Calculated properties

According to r2SCAN+rVV10, Sn substituting for Ga (next to 8 Ga and 4 Mn) in Mn2Ga3 (P4/m) (1 in 18) (remark: doubtful) has a total spin moment per cell of 37.46 μB.
At the r2SCAN+rVV10 level, a Vac_Cs⁰ center in CsH₆AsC₂Se₂ (C2/c) (48-atom cell) shows a total spin moment per cell of 0.998 μB and a largest local magnetic moment (spin contribution) of 0.101 μB.
According to r2SCAN+rVV10, vanadium substituting for As (3-fold site) in As₂Se₃ (C2/m) (1 in 12) has a total spin moment per cell of 2 μB and a largest local magnetic moment (spin contribution) of 1.925 μB.
At the DFT (r2SCAN) level, a Vac_Li⁰ center in Na₂Li₂HfO₄ (C2/m) (27-atom cell) shows a total spin moment per cell of 1 μB and a largest local magnetic moment (spin contribution) of 0.224 μB.
At the DFT (PBEsol) level, a La_Ca center in CaCuF₅ (P-1) (1 in 4) (remark: not the ground state; doubtful: the cells may be in different spin or electronic states, so their differences needn't come from the stated change) shows a total spin moment per cell of 6.471 μB.
At the DFT (r2SCAN) level, a Mn_Ge center in GeSe₂ (I-42d) (1 in 16) shows a total spin moment per cell of 3 μB and a largest local magnetic moment (spin contribution) of 3.485 μB.
According to DFT (r2SCAN), an Iᵢ⁰ center in RbZnI₃ (C2/m) (30-atom cell) has a total spin moment per cell of 1 μB and a largest local magnetic moment (spin contribution) of 0.517 μB.
According to DFT (r2SCAN), a Sb_Zn center (site 3 of 3) in CdZn₆S₇ (C2) (1 in 12) (remark: doubtful) has a total spin moment per cell of 0.500 μB and a largest local magnetic moment (spin contribution) of 0.166 μB.